Simulation summary

Q: What does r²SCAN give for a Zn atom (neighbours O at 1.92, 1.99, 2.01 and 2.25 Å; nearest metal Zn at 3.04 Å; 3.04 Å from the defect) at an O vacancy (charge +2; the missing O was bonded to 1 In, 1 Ga and 2 Zn; nearest metals Zn at 1.8 Å, Zn at 1.8 Å, Ga at 2.7 Å, In at 3.0 Å and Zn at 3.0 Å) in amorphous InGaZnO4 (cooled at 3 K/ps) (remark: not checked against measurements; a learned potential made the glass; includes a lasting rearrangement of the glass; without the cell's charged background, about 0.2 eV higher per unit of positive charge; with the core hole its sign may differ)?
A: The initial-state Zn 1s core-level binding energy shift relative to the Zn average in the defect-free film is 0.73 eV and the initial-state contribution to the Zn 1s binding energy shift, referenced to the same atom with no defect present is 0.54 eV.